Computed values

solid Sn(C5H8NS2)(Me)2Cl (C5H8NS2 has SMILES S=C([S-])N1CCCC1), molecular crystal, space group P-1, 2 formula units per primitive cell by rev-vdW-DF2 => average Sn–Cl bond length 2.511 angstrom, average Sn–S bond length 2.654 angstrom, average Sn–C bond length 2.143 angstrom, shortest S···S contact between neighboring molecules 3.36 angstrom, shortest intermolecular S···H distance 2.82 angstrom, shortest H···H contact between neighboring molecules 2.21 angstrom
solid Sn(C5H11)2Cl2 (C5H11 has SMILES [CH2-]CCCC), molecular crystal, space group P212121, 4 formula units per primitive cell, an ordered model of a disordered crystal by rev-vdW-DF2 => average Sn–Cl bond length 2.474 angstrom, average Sn–C bond length 2.169 angstrom, shortest intermolecular Cl···H distance 2.70 angstrom, shortest H···H contact between neighboring molecules 2.13 angstrom, shortest intermolecular Cl···C distance 3.50 angstrom, shortest intermolecular Sn···Cl distance 3.10 angstrom